Simulation summary

Formula; Symmetry; System; Method; Remark; Result
Ti-Ta-Nb-Ru compound Ti3Ta2NbRu6; P-3m1, #164; neutral Nb-on-Ru antisite (next to 1 Nb, 3 Ta and 4 Ti), 36-atom cell; r²SCAN; -; "mean radial displacement of the defect's first coordination shell (positive outward) -0.008 Å; largest displacement magnitude among host-lattice atoms 0.050 Å"
Cs2KNaAu2As2; Pm; -; GGA-PBEsol; -; E_f -0.43 eV atom⁻¹
Sc3As2Te; P63/mmc, #194; neutral As monovacancy, 48-atom cell, from the pure elements; GGA-PBEsol; -; formation energy 3.83 eV
Ti-Ta-W-Al compound TiTaWAl; F-43m, #216; -; EAM (force field); -; bulk modulus K 154 GPa
Y2S2Se; Immm, #71; Cl at the S position, 1 in 14; r²SCAN; -; "calculated maximum gap around the Fermi energy 2.236 eV; calculated electronic gap between occupied and empty levels 0.000 eV"
(100)-oriented ordered In0.6Al0.4P0.8As0.2 surface; C2, #5; 13.6 Å film; PET-OMAD-S (machine-learned potential); -; γ_surf 1.36 J/m^2
Ir-Cu compound IrCu7; Fm-3m, #225; neutral interstitial C, 32-atom cell; r²SCAN; -; density of states within about 0.4 eV of the Fermi energy 0.351 states/eV per atom
Ti5NbTa2C6 (titanium niobium tantalum carbide); Amm2, #38; -; HSEsol; -; "density of states within about 0.4 eV of the Fermi energy 0.227 states/eV per atom; mixing enthalpy with respect to Cmcm Ti3TaC3 and Cmcm Nb3TaC3 -17.64 meV atom⁻¹"
Ti2AlC (titanium aluminum carbide); R3m, #160; -; EV93; -; "density of states within about 0.2 eV of the Fermi energy 0.357 states/eV per atom; Fermi velocity averaged over the Fermi surface 4.120 10⁵ m/s"
Sr5AgZn4; P4/mmm; (110) surface, 10.7 Å film; HSE06; -; WF 2.65 eV
WNi3Zn2; P4/mmm; (110) surface, 5.6 Å film; GGA-PBEsol; -; calculated band gap Eg 0.00 eV
CaYS2 (calcium yttrium sulfide); P63/mmc, #194; Zr at the Ca position, 1 in 8; GGA-PBEsol; doubtful: the average over energy may be far from the value at the Fermi level itself, and can even change the other way; density of states within about 0.4 eV of the Fermi energy 0.352 states/eV per atom
CaCoF4 (calcium cobalt fluoride); I41/a, #88; (001) surface, 8.2 Å film; GGA-PBEsol; -; ionisation energy 5.14 eV
Ca-Pt-Zn compound CaPtZn3; -; film, in (110) orientation,, about 10 Å thick ({112} on the underlying tetragonal axes); EV93; -; WF 3.44 eV
VGeO4; I41md, #109; -; PET-OMat-S (machine-learned potential); -; θD^el 734.6 K
SrPd3Si; P4/nmm; -; OFR2; -; density of states within about 0.4 eV of the Fermi energy 0.401 states/eV per atom